Calculated properties

amorphous-phase InGaZnO<sub>4</sub>, Ga atom (bonded to 4 O; 3.10 Å from the defect) at an O vacancy (charge +2; the missing O was bonded to 1 In, 1 Ga and 1 Zn; nearest metals Zn at 2.0 Å, Ga at 2.3 Å, In at 2.5 Å, Ga at 3.1 Å and Ga at 3.3 Å) | r2SCAN (remark: such values missed their lab check; a learned potential made the glass; the sign means little, as η is near 1) | ⁷¹Ga NMR quadrupolar coupling parameter C_Q 14.3 MHz | asymmetry parameter η of the electric field gradient tensor 0.96